Calculated properties

Cu₂GaAlSe₄ [#39], +1.2% (001) biaxial strain | PET-OMat-S (machine-learned potential) | strain energy: 1.264 meV per atom | mean in-plane stress (negative in compression): 0.761 GPa
SnO₂ [#227], uniaxially strained by -2.4% along [110] | BLYP | strain energy: 3.704 meV per atom | tension-positive uniaxial stress: -3.021 GPa
BeHg₃S₄ [#215], +2.4% (001) biaxial strain | PET-OMat-S (machine-learned potential) | strain energy: 4.958 meV per atom | mean in-plane stress (negative in compression): 1.417 GPa
2H-ZnSe, uniaxially strained by -1.5% along [11-20] | Stillinger-Weber (force field) | strain energy: 1.142 meV per atom | tension-positive uniaxial stress: -1.069 GPa
MnB₄ [#71], +4.5% shear deformation between [001] and [100] | SevenNet-l3i5 (machine-learned potential) | strain energy: 7.549 meV per atom | τ_shear: 7.248 GPa
Mo₂Ag₃Co₃ [#38], uniaxially strained by -1.5% along [010] | EAM (force field) | strain energy: 1.396 meV per atom | tension-positive uniaxial stress: -2.025 GPa
ZrHfSe₂Te₂ [#10], uniaxially strained by +3% along [100] | r²SCAN+rVV10 | strain energy: 2.214 meV per atom | tension-positive uniaxial stress: 0.788 GPa
B₆PBi₃Sb₂ [#156], uniaxially strained by +2.4% along [1-100] | vdW-DF2 | strain energy: 4.672 meV per atom | tension-positive uniaxial stress: 3.153 GPa
α-cristobalite GeO₂, uniaxially strained by -0.8% along [110] | PBEsol | strain energy: 0.076 meV per atom | tension-positive uniaxial stress: -0.236 GPa
Cu₄AlInS₆ [#8], uniaxially strained by -1% along [001] | CHGNet 0.3.0 (machine-learned potential) | strain energy: 0.291 meV per atom | tension-positive uniaxial stress: -0.442 GPa
C₆HF₅O [#9], uniaxially strained by -1% along [100] | PET-OMat-S+D3(BJ) (machine-learned potential) | strain energy: 0.024 meV per atom | tension-positive uniaxial stress: -0.088 GPa
InAl11O17 [P63/mmc], -1% biaxial strain in the (10-10) plane | r2SCAN | strain energy: 2.270 meV per atom | mean in-plane stress (negative in compression): -3.445 GPa
Sc₂CrNi₉ [#123], uniaxially strained by +1% along [001] | PET-OMat-S (machine-learned potential) | strain energy: 0.519 meV per atom | tension-positive uniaxial stress: 1.426 GPa
rhombohedral KNbO3 [R3m], +1.5% shear strain between [11-20] and [1-100] | PBEsol | strain energy: 0.641 meV per atom | τ_shear: 1.070 GPa
MoO₃-II, uniaxially strained by +3% along [100] | r²SCAN+rVV10 | strain energy: 4.174 meV per atom | tension-positive uniaxial stress: 3.577 GPa
Co₄Al₃Ge [#47], uniaxially strained by -2% along [001] | PET-OMat-S (machine-learned potential) | strain energy: 2.050 meV per atom | tension-positive uniaxial stress: -2.707 GPa
BeHgZn₂Se₄ [#160], under uniaxial strain of +3% in the [0001] direction, other dimensions fixed | PET-OMat-S+D3(BJ) (machine-learned potential) | strain energy: 7.733 meV per atom | tension-positive uniaxial stress: 3.568 GPa
TiCo₈ [#139], uniaxially strained by -0.8% along [001] | MEAM (force field) | strain energy: 0.309 meV per atom | tension-positive uniaxial stress: -1.101 GPa
pyrite-type SiN₂, under uniaxial strain of +2.4% in the [001] direction, other dimensions fixed | GFN1-xTB (tight binding) | strain energy: 8.739 meV per atom | tension-positive uniaxial stress: 14.63 GPa
Pb₄SnSe₃Te₂ [#160], -1.5% (11-20) biaxial strain | r2SCAN | strain energy: 4.228 meV per atom | mean in-plane stress (negative in compression): -1.461 GPa
Anh-B (Mg₁₄Si₅O₂₄), +2% equibiaxial strain in (001), other strain components zero | r2SCAN | strain energy: 9.152 meV per atom | mean in-plane stress (negative in compression): 7.187 GPa
ordered GaSb₀.₂₅As₀.₇₅ [#8], uniaxially strained by +3% along [001] | N12 | strain energy: 6.533 meV per atom | tension-positive uniaxial stress: 3.041 GPa
Au₃InBi [#156], +3% (0001) biaxial strain | PET-OMat-S (machine-learned potential) | strain energy: 8.373 meV per atom | mean in-plane stress (negative in compression): 1.851 GPa
CuGaSnSe₄ [#82], -2% (001) biaxial strain | PBEsol | strain energy: 3.836 meV per atom | mean in-plane stress (negative in compression): -1.250 GPa
cubic In₂Ge₂O₇, uniaxially strained by +1.2% along [110] | r2SCAN | strain energy: 0.964 meV per atom | tension-positive uniaxial stress: 2.621 GPa
In3GaP3Sb [Cm], -3% uniaxial strain along [010] | r2SCAN | strain energy: 6.994 meV per atom | tension-positive uniaxial stress: -2.837 GPa
WNi₇ [#187], uniaxially strained by +3% along [1-100] | EAM (force field) | strain energy: 2.823 meV per atom | tension-positive uniaxial stress: 3.157 GPa
ZrPtSi [#62], uniaxially strained by -1% along [001] | r²SCAN+SOC | strain energy: 1.543 meV per atom | tension-positive uniaxial stress: -3.058 GPa
Li₆UO₆ [#166], uniaxially strained by +3% along [1-100] | MACE-MPA-0 (machine-learned potential) | strain energy: 3.870 meV per atom | tension-positive uniaxial stress: 3.532 GPa
GdGa₂ [#191], uniaxially strained by +3% along [1-100] | PET-OMat-S (machine-learned potential) | strain energy: 7.661 meV per atom | tension-positive uniaxial stress: 3.341 GPa
CaSeO₃ [#14], +1.5% equibiaxial strain in (010), other strain components zero | MACE-MPA-0 (machine-learned potential) | strain energy: 2.216 meV per atom | mean in-plane stress (negative in compression): 1.500 GPa
Sn6S5 [C2/m], +0.8% uniaxial strain along [001] | CHGNet 0.3.0 (machine-learned potential) (remark: doubtful: it relaxed to a cell whose proportions differ from the given one's by over 8%) | strain energy: 0.011 meV per atom | tension-positive uniaxial stress: -0.004 GPa